SiCl2F2(ads) on CoSi2(110) with Co/Si termination
functional: detailed balance with unit sticking on optB88-vdW//rev-vdW-DF2
remark: the same calculation in rev-vdW-DF2 missed its lab check on binding energies
log10 of the desorption rate constant in s⁻¹ (200 °C): 11.9
log10 of the desorption rate constant in s⁻¹ (300 °C): 12.6
log10 of the desorption rate constant in s⁻¹ (400 °C): 13.0

atomic I adsorbed on Ru(0001) precovered with 1.3 hfac per nm², 1.59 nm² cell, hfac: hexafluoroacetylacetonate
functional: optB88-vdW//rev-vdW-DF2
remark: the same calculation in rev-vdW-DF2 missed its lab check on clean surfaces; the clean surface's cell may differ in width
change in adsorption energy from the clean surface (positive if weaker): -0.05 eV

amorphous In-Ga-Zn oxide (In:Ga:Zn = 1:3:6), Zn atom (bonded to 3 O and 1 H; to 4 O without the defect; 1.72 Å from the defect) at interstitial H (charge -1; as H on metal; nearest metals Zn at 1.6 Å, Zn at 1.7 Å, Zn at 2.8 Å, Zn at 2.8 Å and Ga at 2.9 Å)
functional: HSE06 on r2SCAN geometries
remark: such values missed their lab check; a learned potential made the glass; usually not the lowest form at this charge; includes a lasting rearrangement of the glass; the sign means little, as η is near 1
quadrupole coupling C_Q of ⁶⁷Zn: -14.9 MHz

ZnMgO2 [#26], Zr_Mg defect, ordered compound, μ_i set to the pure elements
functional: HSE06
remark: a hybrid suits this metal reservoir poorly; not checked against measurements
formation energy with Fermi level in mid gap: -2.71 eV
most stable charge with Fermi level in mid gap: 2 e
formation energy with Fermi level at valence band top (charge +2): -6.58 eV

a shorted capacitor of polar (Pca21) Hf0.5Zr0.5O2 (001) between N-ended WN(0001) electrodes, 8 cation planes thick, ordered alloy, NiAs-type WN strained to fit the film, abrupt single-domain model, polarization counted from cubic fluorite
functional: PBEsol on r2SCAN+rVV10 geometries
remark: the same calculation in HSE06 missed its lab check; the electrode is strained by up to 7.2%; the relaxation didn't fully converge; an electrode reconstructed
electron barrier (interface that the polarization points away from): 0.97 eV
electron barrier (interface that the polarization points toward): 2.78 eV
hole barrier (interface that the polarization points toward): 1.30 eV

ScAl7N8 [Cm], K on Sc's site, an ordered alloy
functional: r2SCAN with HSE06 band edges + a polaron self-interaction correction
remark: such peaks were too low in GaN
emission peak if radiative (electron capture at charge -1): 1.82 eV

the reaction cod* + O* → cyclo[CH2CH2CHCHCH2CHCHCH]* + OH* on Pt(111), cod: 1,5-cyclooctadiene
functional: r2SCAN+rVV10//rev-vdW-DF2
remark: not checked against measurements
reaction energy (each species adsorbed separately): -0.34 eV

monocation [VO(H3SiO4)(H2O)4]⁺ in water solution, octahedral, doublet, ligand bound by 1 O, protonated at O ×3; ligand, in any protonation state: silicate
functional: B3LYP-D4/C-PCM with 12 explicit outer waters
mean bond length from V to the ligand's O: 1.934 Å
mean bond length from V to oxo: 1.597 Å
mean bond length from V to water: 2.118 Å
number of hydrogen bonds donated to the outer waters: 9
number of hydrogen bonds accepted from the outer waters: 3

monoclinic hafnium(IV) oxide, V_O–Nb_Hf, charge -1, spin 1, on the O site with 4 Hf at a mean 2.20 Å, about C1 symmetry, nucleus: Hf with 6 O at 2.07 to 2.20 Å, 3.27 Å from the atom with the most spin
functional: PBEsol on HSE06 geometries
remark: hardly checked against measurements for such a metal; the isotropic part lacks core polarization
isotropic ¹⁷⁷Hf hyperfine coupling a: -7.26 MHz
axial ¹⁷⁷Hf hyperfine coupling b (A∥ = a + 2b): 1.31 MHz

wurtzite AlN [P63mc], Y on Al's site next to interstitial N, charge +2, spin 1/2, about C1 symmetry, nucleus: N with 1 N at 1.19 Å, 2 Al at 1.96 to 2.00 Å and 1 Y at 2.42 Å, part of the defect, 1.19 Å from the atom with the most spin
functional: DD-PBE0 on HSE06 geometries
isotropic ¹⁴N hyperfine coupling a: 1.46 MHz
axial ¹⁴N hyperfine coupling b (A∥ = a + 2b): 17.0 MHz
quadrupole coupling eQVzz/h of ¹⁴N: 3.37 MHz
net spin on the atom (in its Voronoi cell): 0.280 electrons

(0001) face of hexagonal-phase La2O3 after hydroxylation, with OH at an areal density of 10.0 nm⁻², surface O atom (bonded to 3 La, and to Zr of the adsorbate; 0.3 Å below the adsorbate-free surface's top heavy atom) beside the adsorbed product of the step O-Zr(NEtMe)3* + H2O → O-Zr(NEtMe)2(OH)* + HNEtMe (earlier: Zr(NEtMe)4 binds at O-H and loses NEtMe as HNEtMe), 0.83 nm⁻² coverage
functional: r2SCAN on r2SCAN+rVV10 geometries
remark: one of several forms of this termination; the surface is metastable, as it has a lower form; the product may have lower forms
Bader charge of O (ground state): -1.28 e

gallium mononitride, F_i–Al_Ga, charge 0, spin 1/2, about Cs symmetry, nucleus: Ga with 4 N at 1.96 to 1.97 Å, 2.56 Å from the atom with the most spin
functional: DD-PBE0 on HSE06 geometries
remark: this charge is never the stable one
quadrupole coupling eQVzz/h of ⁶⁹Ga: 4.02 MHz
net spin on the atom (in its Voronoi cell): 0.001 electrons

Al/P co-substituted Pca2₁ Hf0.5Zr0.5O2 (Al on 6.25% of cation sites, P on 6.25% of cation sites), unstressed, disorder represented by a single Hf14Zr14Al2P2O64 quasirandom cell
functional: r2SCAN+rVV10
effective coordination number of P: 4.0
mean bond length of P: 1.561 Å
effective coordination number of O: 2.9
mean bond length of O: 2.031 Å

a-In–Ga–Zn–O with cation ratio In:Ga:Zn = 3:2:1, In atom (bonded to 6 O; 3.62 Å from the defect) at an O vacancy holding one H (charge -1; as H on metal; the missing O was bonded to 2 In, 1 Ga and 1 Zn; nearest metals Ga at 1.9 Å, Zn at 2.1 Å, In at 2.2 Å, In at 2.4 Å and In at 3.6 Å)
functional: r2SCAN
remark: such values missed their lab check, which had only other elements; a learned potential made the glass; it may ionize in a larger cell; metals trap two of the electrons, and in HSE06 such forms are almost never as stable as charge +1
quadrupole coupling C_Q of ¹¹⁵In: 265 MHz
field-gradient asymmetry η: 0.56

non-crystalline Ta36Ti24N40, prepared by the melt-quenching technique
functional: PBEsol
remark: one sample is partly crystalline; a learned potential made the glass
density of states at the Fermi level: 0.46 states/(eV atom)

gas-phase reaction Ru(EtCp)(dmpd) + Si(NH2)4 → Ru(dmpd)(NH2) + Si(NH2)3(cyclo[C(CH2CH3)CHCHCHCH]), second reactant: a molecular model of an amino group; surface modeled: silicon nitride; dmpd: 2,4-dimethylpentadienyl
functional: PBE0-D3(BJ)//ωB97X-D3(BJ)
remark: not checked against measurements; another of the model's groups binds in the highest saddle, which may lie too low; a lower saddle may exist
transition-state enthalpy at 298 K (relative to the separated reactants, singlet path, step 1 of 2): 179.8 kJ/mol

rhombohedral lanthanum aluminium oxide, Sr_La defect, ground-state configuration in each charge state
functional: HSEsol
remark: rough, as the host's stress is far from linear; not checked against measurements
relaxation volume (charge 0): 0.2 Å³

ditungsten nitride [#141], free-standing (100) nanofilm (thickness 0.43 nm), number of atomic layers N = 2
functional: PBEsol on rescaled r2SCAN geometries
density of states at the Fermi level: 0.848 states/(eV atom)

O vacancy near the HfO2/SiO2/Si0.75Ge0.25(001) interface (Si0.75Ge0.25 strained to Si), 1.3 Å into the amorphous SiO2 from interface 1, the upper (001) face of Si0.75Ge0.25 against SiO2, at a site bonded to 2 Si, Fermi level at the VBM of Si0.75Ge0.25, against O2 molecules
functional: HISS
remark: one site in one model; not converged with the cell's size; not checked against measurements
formation energy (charge +2): 6.97 eV
formation energy (charge +1): 7.20 eV

Te at the Cu(111)/β-Si3N4(0001) coincidence interface, most compressed Cu site substituted (one solute per 0.50 nm²), 9:1 commensurate cells, misorientation 0°, Si3N4 strains -0.3% and -0.3%
functional: r2SCAN
remark: not checked against measurements; an idealized interface, with no sites tried inside the Si3N4
segregation energy from a substitutional site in bulk Cu (negative if bound): -0.07 eV

hafnium zirconate [#7], S_O defect, polar orthorhombic phase, Hf and Zr in alternate (001) planes, charge +1, spin 1/2, on the O site with 2 Hf and 1 Zr at a mean 2.11 Å, about C1 symmetry, nucleus: Hf with 6 O at 2.03 to 2.25 Å and 1 S at 2.37 Å, 2.37 Å from the atom with the most spin
functional: DD-PBE0 on HSE06 geometries
remark: this charge is never the stable one
net spin on the atom (in its Voronoi cell): -0.009 electrons

amorphous In-Zn oxide (In:Zn = 1:3), O atom (bonded to 1 In and 2 Zn; 3.19 Å from the defect) at an O vacancy (charge 0; the missing O was bonded to 1 In and 3 Zn; nearest metals Zn at 1.8 Å, Zn at 1.9 Å, In at 2.2 Å, Zn at 2.8 Å and Zn at 3.4 Å)
functional: r2SCAN
remark: such values missed their lab check; a learned potential made the glass
quadrupole coupling C_Q of ¹⁷O: 4.11 MHz
field-gradient asymmetry η: 0.80

an adlayer of C2H4 on Ir(100), 1.19 nm² cell
functional: RPBE//rev-vdW-DF2
mean adsorption energy per adsorbate (negative if bound) (0.8 per nm²): -0.92 eV
mean adsorption energy per adsorbate (negative if bound) (1.7 per nm²): -0.90 eV
mean adsorption energy per adsorbate (negative if bound) (2.5 per nm²): -0.87 eV
mean adsorption energy per adsorbate (negative if bound) (3.4 per nm²): -0.83 eV
mean adsorption energy per adsorbate (negative if bound) (4.2 per nm²): -0.79 eV
mean adsorption energy per adsorbate (negative if bound) (5.0 per nm²): -0.66 eV

α-AlF3(01-12), six-coordinated site, top Al atom (originally bonded to 6 F) carrying 2 acnac (the surface has 2 F fewer; acnac = 4-iminopent-2-en-2-olate), periodic surface cell, 1.92 nm² in area
functional: r2SCAN+rVV10
remark: a state may be metastable
Bader charge of the Al atom: 2.65 e
total Bader charge of the ligands: -1.57 e
outward displacement of the Al atom: -0.01 Å
length of the Al atom's shortest bond to the surface: 1.81 Å
number of the Al atom's remaining bonds to the surface: 4

V_O + N near the Al2O3/GaN(0001) interface, Al2O3/GaN interface #2 (N-polar, (000-1)), 1.1 Å on the amorphous Al2O3 side
functional: HISS
remark: one site in one model; not checked against measurements
binding energy (positive if bound) relative to a free N atom (charge +1 before and after): 5.19 eV

F in an interstitial site at the commensurate Al3Sc(111)/TaN(0001) interface, TaN in the WC-type structure with N termination, 0.87 nm² of interface per solute atom, surface cell ratio 1:4, relative rotation 0°, residual TaN strain -1.6% / -1.6%
functional: PBEsol
remark: the same calculation in r2SCAN missed its lab check; an idealized interface, with no sites tried inside the TaN; the fracture surfaces are metastable; the conductor would break within itself first
Rice-Wang change in the work of separation per solute atom (negative if embrittling) (solute on the Al3Sc fracture surface): -1.50 eV

Cl(ads) on Al3Ta(110) (Al termination, C precoverage 8.6 nm⁻²), slab area 1.4 × 10⁻¹⁴ cm² per cell
functional: r2SCAN+rVV10//rev-vdW-DF2
remark: the same calculation in rev-vdW-DF2 missed its lab check on clean surfaces; the surface itself rearranges; the layer rearranges into a lower form than its reference; the layer has a lower arrangement that the search missed; may include a further rebuilding of the surface
adsorption energy (negative if bound): -5.10 eV

TiN [Fm-3m], ordered alloy with Zr on 1 of 8 Ti sites, neutral Ti7ZrN8 cell of symmetry Fm-3m
functional: r2SCAN
mean lattice constant a (of the host's cell): 4.284 Å

pristine Si(001)(2×1), band of the antisymmetric Si-C stretch of C bonded to four Si (mixed with the bend of SiH bonded to C and two Si; skeletal bend at C bonded to four Si; one mode per cell) at the reacting site after the step SiH2Cl2(g) → SiHCl2* + H* (at the two atoms of one dimer (bare Si and bare C)), computational cell 2.4 nm² in area
functional: r2SCAN+rVV10
remark: the product may have lower forms; less sure, as it couples to atoms that were held
share of the named motion in the band: 56 %

glassy Y2O3, one Ar atom, lowest-energy interstitial site of one cell, centre 1.84 Å from the nearest pristine host atom, shortest contact with the host Ar···O 2.61 Å, static configuration
functional: r2SCAN+rVV10
remark: a learned potential made the glass; bonds of the glass change
harmonic wavenumber of the guest with the glass held still (highest mode): 240 cm-1
harmonic wavenumber of the guest with the glass held still (2nd highest mode): 150 cm-1
harmonic wavenumber of the guest with the glass held still (3rd highest mode): 110 cm-1

single H atom adsorbed on Al(100)
functional: RPBE
remark: the same calculation in r2SCAN+rVV10 missed its lab check on barriers
hopping diffusion barrier in the easiest direction: 0.202 eV

amorphous InGaZnO4 with a low mass density of 5.24 g cm⁻³, In atom (bonded to 4 O; to 5 O without the defect; 3.81 Å from the defect) at interstitial H (charge +1; as a hydroxyl; nearest metals Zn at 2.5 Å, In at 2.7 Å, Zn at 3.0 Å, Zn at 3.1 Å and Ga at 3.4 Å)
functional: r2SCAN
remark: such values missed their lab check, which had only other elements; a learned potential made the glass; includes a lasting rearrangement of the glass
quadrupole coupling C_Q of ¹¹⁵In: 325 MHz
field-gradient asymmetry η: 0.59